First-principles data

| Compound | Space group | Method | Remark | Formation energy (from solid Sc and black phosphorus) [eV per atom] |
|---|---|---|---|---|
| P₂Sc₃ | Pnma | rev-vdW-DF2 | not checked against measurements | -1.35 |